Computed values

PBEsol run on hafnium nitride chloride, Nb_Hf in a sheet, 1-in-8 replacement (remark: doubtful) finished: net spin moment of the cell = 0.000 μB, largest spin moment on one atom = 0.000 μB